r2SCAN+rVV10 + harmonic transition-state theory on rescaled r2SCAN geometries and vibrations gives Cl_{i} migration in ScAl [Pm-3m] (under 1 bar of Cl2, as if the solution stayed dilute and no compound formed) (remark: not checked against measurements) a base-10 logarithm of the permeability in atoms per meter per second at 100 °C of -11.3, a base-10 logarithm of the permeability in atoms per meter per second at 400 °C of 1.8 and a base-10 logarithm of the permeability in atoms per meter per second at 800 °C of 7.9.
RPBE + harmonic transition-state theory on rescaled r2SCAN geometries and vibrations gives S_{i} migration in scandium trialuminide (Al3Sc) [Pm-3m] (under 1 bar of S2, as if the solution stayed dilute and no compound formed) (remark: not checked against measurements) a base-10 logarithm of the permeability in atoms per meter per second at 100 °C of -14.3, a base-10 logarithm of the permeability in atoms per meter per second at 400 °C of -0.1 and a base-10 logarithm of the permeability in atoms per meter per second at 800 °C of 6.5.
RPBE + harmonic transition-state theory on rescaled r2SCAN geometries and vibrations gives N_{i} migration in rhodium aluminide (RhAl) [Pm-3m] (under 1 bar of N2, as if the solution stayed dilute and no compound formed) (remark: not checked against measurements) a base-10 logarithm of the permeability in atoms per meter per second at 100 °C of -25.1, a base-10 logarithm of the permeability in atoms per meter per second at 400 °C of -5.9 and a base-10 logarithm of the permeability in atoms per meter per second at 800 °C of 3.1.
r2SCAN+rVV10 + harmonic transition-state theory on rescaled r2SCAN geometries and vibrations predicts that B migration by the interstitial mechanism in RuAl [Pm-3m] (under 1 bar each of B2H6 and H2, as if the solution stayed dilute and no compound formed) (remark: not checked against measurements; beyond the dilute limit, so only a formal value) has a base-10 logarithm of the permeability in atoms per meter per second at 400 °C of 12.4 and a base-10 logarithm of the permeability in atoms per meter per second at 800 °C of 18.5.
r2SCAN + harmonic transition-state theory predicts that O_{i} migration in wolfram (W) [Pm-3n] (under 1 bar each of H2O and H2, as if the solution stayed dilute and no compound formed) (remark: this method missed its lab check on diffusivities) has a base-10 logarithm of the permeability in atoms per meter per second at 100 °C of -22.6, a base-10 logarithm of the permeability in atoms per meter per second at 400 °C of -3.6 and a base-10 logarithm of the permeability in atoms per meter per second at 800 °C of 5.3.
PBEsol + harmonic transition-state theory on rescaled r2SCAN geometries and vibrations predicts that O_{i} migration in tantalum monocarbide (TaC) [Fm-3m] (under 1 bar each of H2O and H2, as if the solution stayed dilute and no compound formed) (remark: not checked against measurements) has a base-10 logarithm of the permeability in atoms per meter per second at 100 °C of -53.5, a base-10 logarithm of the permeability in atoms per meter per second at 400 °C of -20.6 and a base-10 logarithm of the permeability in atoms per meter per second at 800 °C of -5.2.
r2SCAN + harmonic transition-state theory gives Br_{i} migration in titanium disilicide (TiSi2) [Fddd] (at rest Br takes a site of Si and pushes that atom out, with a the shortest axis and c the longest, in the fastest direction, along [001], under 1 bar each of HBr and H2, as if the solution stayed dilute and no compound formed) (remark: not checked against measurements; the small cell strains the saddle, raising its energy) a base-10 logarithm of the permeability in atoms per meter per second at 100 °C of -76.2, a base-10 logarithm of the permeability in atoms per meter per second at 400 °C of -34.7 and a base-10 logarithm of the permeability in atoms per meter per second at 800 °C of -15.4.
PBEsol + harmonic transition-state theory on rescaled r2SCAN geometries and vibrations gives H migration by the interstitial mechanism in Ni2Al3 [P-3m1] (no tunneling, in the fastest direction, nearly isotropic, under 1 bar of H2, as if the solution stayed dilute and no compound formed) (remark: not checked against measurements) a base-10 logarithm of the permeability in atoms per meter per second at 100 °C of 8.1, a base-10 logarithm of the permeability in atoms per meter per second at 400 °C of 13.2 and a base-10 logarithm of the permeability in atoms per meter per second at 800 °C of 15.6.
r2SCAN + harmonic transition-state theory predicts that N_{i} migration in platinum (Pt) [Fm-3m] (under 1 bar each of NH3 and H2, as if the solution stayed dilute and no compound formed) (remark: this method missed its lab check on diffusivities; run without spin, though r2SCAN would give the crystal moments) has a base-10 logarithm of the permeability in atoms per meter per second at 100 °C of -36.0, a base-10 logarithm of the permeability in atoms per meter per second at 400 °C of -9.3 and a base-10 logarithm of the permeability in atoms per meter per second at 800 °C of 3.3.
r2SCAN+rVV10 + harmonic transition-state theory on rescaled r2SCAN geometries and vibrations predicts that H_{i} migration in tungsten semicarbide (W2C) [P-31m] (no tunneling, in the fastest direction, within the (001) plane, under 1 bar of H2, as if the solution stayed dilute and no compound formed) (remark: not checked against measurements; reaching this path from the most stable site may cost more) has a base-10 logarithm of the permeability in atoms per meter per second at 100 °C of 5.9, a base-10 logarithm of the permeability in atoms per meter per second at 400 °C of 11.7 and a base-10 logarithm of the permeability in atoms per meter per second at 800 °C of 14.3.
RPBE + harmonic transition-state theory predicts that Cl_{i} migration in nickel (Ni) [Fm-3m] (ferromagnetic, under 1 bar of Cl2, as if the solution stayed dilute and no compound formed) (remark: not checked against measurements) has a base-10 logarithm of the permeability in atoms per meter per second at 100 °C of -52.4, a base-10 logarithm of the permeability in atoms per meter per second at 400 °C of -21.2 and a base-10 logarithm of the permeability in atoms per meter per second at 800 °C of -6.6.
RPBE + harmonic transition-state theory on rescaled r2SCAN geometries and vibrations predicts that O_{i} migration in trinickel silicide (Ni3Si) [Pm-3m] (under 1 bar of O2, as if the solution stayed dilute and no compound formed) (remark: not checked against measurements) has a base-10 logarithm of the permeability in atoms per meter per second at 100 °C of -9.2, a base-10 logarithm of the permeability in atoms per meter per second at 400 °C of 2.9 and a base-10 logarithm of the permeability in atoms per meter per second at 800 °C of 8.6.
r2SCAN+rVV10 + harmonic transition-state theory on rescaled r2SCAN geometries and vibrations predicts that C_{i} migration in titanium trialuminide (TiAl3) [I4/mmm] (in the fastest direction, nearly isotropic, under 1 bar each of CH4 and H2, as if the solution stayed dilute and no compound formed) (remark: not checked against measurements) has a base-10 logarithm of the permeability in atoms per meter per second at 100 °C of -17.9 and a base-10 logarithm of the permeability in atoms per meter per second at 400 °C of 2.6.
r2SCAN+rVV10 + harmonic transition-state theory on rescaled r2SCAN geometries and vibrations predicts that P migration by the interstitial mechanism in IrAl [Pm-3m] (under 1 bar of P2, as if the solution stayed dilute and no compound formed) (remark: not checked against measurements; the real crystal is probably full of vacancies, unlike this ideal one; the small cell strains the interstitial, raising its energy; the small cell strains the saddle, raising its energy) has a base-10 logarithm of the permeability in atoms per meter per second at 100 °C of -71.2, a base-10 logarithm of the permeability in atoms per meter per second at 400 °C of -31.6 and a base-10 logarithm of the permeability in atoms per meter per second at 800 °C of -13.2.
r2SCAN+rVV10 + harmonic transition-state theory on rescaled r2SCAN geometries and vibrations gives Ar_{i} migration in copper (Cu) [Fm-3m] (at rest Ar takes a site of Cu and pushes that atom out, under 1 bar of Ar, as if the solution stayed dilute and no compound formed) (remark: not checked against measurements; the small cell strains the interstitial, raising its energy; the small cell strains the saddle, raising its energy; reaching this path from the most stable site may cost more) a base-10 logarithm of the permeability in atoms per meter per second at 100 °C of -116.4, a base-10 logarithm of the permeability in atoms per meter per second at 400 °C of -57.4 and a base-10 logarithm of the permeability in atoms per meter per second at 800 °C of -29.9.
r2SCAN + harmonic transition-state theory predicts that O_{i} migration in dititanium nitride (Ti2N) [P4_2/mnm] (in the fastest direction, along [001], under 1 bar each of H2O and H2, as if the solution stayed dilute and no compound formed) (remark: not checked against measurements; one saddle of the network is mostly a move of host atoms, with an assumed prefactor; beyond the dilute limit, so only a formal value) has a base-10 logarithm of the permeability in atoms per meter per second at 100 °C of 40.3, a base-10 logarithm of the permeability in atoms per meter per second at 400 °C of 31.2 and a base-10 logarithm of the permeability in atoms per meter per second at 800 °C of 27.2.